Calculated properties

Formula, Space group, System, Functional, Remark, Result
monoclinic hafnium oxide, -, Mg–F defect pair (Mg_Hf–F_i), HSE06, Mg_Hf–F_i(-1) can rearrange into a lower defect; Mg_Hf–F_i can rearrange into a lower defect; F_i can rearrange into a lower defect, binding energy (positive if they attract) (Mg_Hf(0) + F_i(-1) → Mg_Hf–F_i(-1)) 1.62 eV
diamond cubic silicon, Fd-3m, C–Ge defect pair (C_Si–Ge_Si), HSE06, -, binding energy (positive if they attract) (Fermi level at the valence band's top) -0.09 eV; binding energy (positive if they attract) (Fermi level at mid-gap) -0.09 eV; binding energy (positive if they attract) (Fermi level at the conduction band's bottom) -0.09 eV; binding energy (positive if they attract) (between neutral defects) -0.09 eV
beta-gallium oxide, -, C–N defect pair (C_O–N_O), PBE0, -, binding energy (positive if they attract) (C_O(+3) + N_O(0) → C_O–N_O(+3)) 2.87 eV; binding energy (positive if they attract) (C_O(0) + N_O(-1) → C_O–N_O(-1)) 1.85 eV
theta-alumina, -, Ga–vacancy defect pair (Ga_Al–V_Al), PBE0, -, binding energy (positive if they attract) (Ga_Al(0) + v_Al(0) → Ga_Al–v_Al(0)) -0.19 eV; binding energy (positive if they attract) (Ga_Al(0) + v_Al(-1) → Ga_Al–v_Al(-1)) -0.19 eV; binding energy (positive if they attract) (Ga_Al(0) + v_Al(-2) → Ga_Al–v_Al(-2)) 0.14 eV
IGZO, P2/m, "Hf–vacancy defect pair (Hf_In–V_In), ordered alloy phase", PBE0, the host may rearrange around Hf_In–v_In(+1); Hf_In–v_In can rearrange into a lower defect; the host may rearrange around v_In(0), binding energy (positive if they attract) (Hf_In(+1) + v_In(0) → Hf_In–v_In(+1)) 0.66 eV
monoclinic zirconia, P2_1/c, Cl–vacancy defect pair (Cl_O–V_Zr), HSE06, Cl_O–v_Zr(+1) can rearrange into a lower defect; the host may rearrange around Cl_O–v_Zr(+1); Cl_O–v_Zr can rearrange into a lower defect; the host may rearrange around Cl_O(+3); the host may rearrange around v_Zr(0); v_Zr can rearrange into a lower defect, binding energy (positive if they attract) (Fermi level at the host's own trapped hole's level) 1.24 eV
wurtzite GaN, P63mc, Zn on Ga's site next to a vacancy of N, HSE06, -, binding energy (positive if they attract) (Zn_Ga(-1) + v_N(+3) → Zn_Ga–v_N(+2)) 2.07 eV; binding energy (positive if they attract) (Zn_Ga(-1) + v_N(+1) → Zn_Ga–v_N(0)) 1.12 eV
alpha-quartz silica, P3_221, P–P defect pair (P_Si–P_Si), HSE06, -, binding energy (positive if they attract) (P_Si(+1) + P_Si(+1) → P_Si–P_Si(+2)) -1.32 eV
hexagonal lanthanum oxide, -, oxygen divacancy (V_O–V_O), PBE0, v_O–v_O(+4) may not be converged, binding energy (positive if they attract) (v_O(+2) + v_O(+2) → v_O–v_O(+4)) -0.81 eV
β-silicon nitride, -, C–Mg defect pair (C_N–Mg_Si), HSE06, C_N–Mg_Si can rearrange into a lower defect, binding energy (positive if they attract) (C_N(+1) + Mg_Si(0) + h⁺ → C_N–Mg_Si(+2)) 1.43 eV; binding energy (positive if they attract) (C_N(+1) + Mg_Si(0) → C_N–Mg_Si(+1)) 1.13 eV; binding energy (positive if they attract) (C_N(+1) + Mg_Si(-1) → C_N–Mg_Si(0)) 1.06 eV; binding energy (positive if they attract) (C_N(0) + Mg_Si(-1) → C_N–Mg_Si(-1)) 0.59 eV; binding energy (positive if they attract) (C_N(0) + Mg_Si(-2) → C_N–Mg_Si(-2)) -0.72 eV; binding energy (positive if they attract) (C_N(-1) + Mg_Si(-2) → C_N–Mg_Si(-3)) -2.06 eV
2H-aluminum nitride, -, Zn–Zr defect pair (Zn_Al–Zr_Al), r²SCAN, -, binding energy (positive if they attract) (Zn_Al(0) + Zr_Al(+1) → Zn_Al–Zr_Al(+1)) 0.19 eV; binding energy (positive if they attract) (Zn_Al(-1) + Zr_Al(+1) → Zn_Al–Zr_Al(0)) 0.66 eV; binding energy (positive if they attract) (Zn_Al(-1) + Zr_Al(0) → Zn_Al–Zr_Al(-1)) 0.22 eV